Cs3K2AuSb2 (space group No. 166) by r²SCAN+rVV10 shifted to the HSE06 gap -> refractive index in the long-wavelength limit 2.57, electronic dielectric constant 6.60, refractive index at 589 nm 3.30, birefringence in the long-wavelength limit 0.468, birefringence at 589 nm 0.991, energy at which direct absorption first reaches 1 per micrometre 2.01 eV
CsRu(AsO4)2 (space group P-3) by r²SCAN shifted to the HSE06 gap -> refractive index in the long-wavelength limit 2.02, electronic dielectric constant 4.07, refractive index at 589 nm 2.19, birefringence in the long-wavelength limit 0.021, birefringence at 589 nm 0.072, energy at which direct absorption first reaches 1 per micrometre 2.52 eV
Li2SnI6 (space group No. 162) by r²SCAN shifted to the HSE06 gap + SOC -> refractive index in the long-wavelength limit 2.33, electronic dielectric constant 5.42, refractive index at 589 nm 2.44, birefringence in the long-wavelength limit 0.096, birefringence at 589 nm 0.149, energy at which direct absorption first reaches 1 per micrometre 1.29 eV
Li3CuNb4O12 (space group No. 1) by r²SCAN shifted to the HSE06 gap -> refractive index in the long-wavelength limit 2.29, electronic dielectric constant 5.24, refractive index at 589 nm 2.43, birefringence in the long-wavelength limit 0.137, birefringence at 589 nm 0.190, energy at which direct absorption first reaches 1 per micrometre 2.63 eV
LiTlCo2F8 (space group No. 65) by r²SCAN+U shifted to the HSE06 gap -> refractive index in the long-wavelength limit 1.61, electronic dielectric constant 2.59, refractive index at 589 nm 1.65, birefringence in the long-wavelength limit 0.059, birefringence at 589 nm 0.072, energy at which direct absorption first reaches 1 per micrometre 2.92 eV
magnesium metavanadate (space group No. 38) by r²SCAN shifted to the HSE06 gap -> refractive index in the long-wavelength limit 1.92, electronic dielectric constant 3.67, refractive index at 589 nm 1.98, birefringence in the long-wavelength limit 0.166, birefringence at 589 nm 0.189, constringence 20
strontium germanate (space group No. 14) by r²SCAN shifted to the HSE06 gap -> refractive index in the long-wavelength limit 1.74, electronic dielectric constant 3.03, refractive index at 589 nm 1.76, birefringence in the long-wavelength limit 0.048, birefringence at 589 nm 0.049, constringence 48
KNaYCl5 (space group No. 15) by r²SCAN+rVV10 shifted to the HSE06 gap -> refractive index in the long-wavelength limit 1.62, electronic dielectric constant 2.62, refractive index at 589 nm 1.64, birefringence in the long-wavelength limit 0.021, birefringence at 589 nm 0.022, constringence 42